Simulation summary

* a-Si3N4 slab terminated by NH2 (4.3 nm⁻²) and NH (4.3 nm⁻²), reaction [C7H5O2]* + Ru(EtCp)2 → EtCp* + [C7H5O2]Ru(EtCp) (Ru(EtCp)2 = bis(ethylcyclopentadienyl)ruthenium) at a full inhibitor layer of benzoic acid (bound by PhCOOH + NH2* → C7H5O2* + NH3; 4.3 per nm²), less one molecule per cell,, 1.16 nm² supercell: ωB97M-V//r²SCAN+rVV10 (remark: not checked against measurements; from a constrained structure, not a true saddle; its edge-sharing tetrahedra may be unusually reactive; one patch of a glass that a learned potential made; the slab has a lower form) ΔE_TS (vs. separated reactants) 6.14 eV, activation energy from the adsorbed state 7.15 eV
* pristine Ru(0001), reaction Ru(chd)(CO)3 → Ru(chd)(CO)3* (between the inhibitors; Ru(chd)(CO)3 = tricarbonyl(1,3-cyclohexadiene)ruthenium) at a full inhibitor layer of bis(dimethylamino)dimethylsilane (bound by SiMe2(NMe2)2 → SiC6H17N2* + ½ H2; 1.9 per nm²), 1.57 nm² supercell: optB88-vdW//r²SCAN+rVV10 (remark: not checked against measurements; the inhibitors move aside, over an unknown barrier; the top may be a constrained point on the way into the layer) ΔE_TS (vs. separated reactants) 0.16 eV, activation energy from the adsorbed state 0.88 eV
* bare TiN(100), reaction [C5H7O2]* + MoOF4 → F* + [C5H7O2]MoOF3* at a full inhibitor layer of acetylacetone (enol) (bound by Hacac → C5H7O2* + ½ H2; 3.4 per nm²), 1.78 nm² cell: r²SCAN+rVV10 (remark: not checked against measurements) ΔE_TS (vs. separated reactants) -0.39 eV, ΔE_rxn (separated reactants → adsorbed products) -1.20 eV
* amorphous SiO2 with 4.1 OH/nm², reaction [C2H3O2]* + HfCp2Me2 → Me* + [C2H3O2]Hf(C5H5)2Me (HfCp2Me2 = bis(cyclopentadienyl)dimethylhafnium) at a full inhibitor layer of acetic acid (bound by AcOH + OH* → C2H3O2* + H2O; 3.4 per nm²), 1.45 nm² supercell: HSE06-D3(BJ)//r²SCAN+rVV10 (remark: not checked against measurements; a higher saddle may lie on the way; an unconfirmed saddle; one patch of a glass that a learned potential made; the slab has a lower form) ΔE_TS (vs. separated reactants) 0.28 eV, activation energy from the adsorbed state 1.08 eV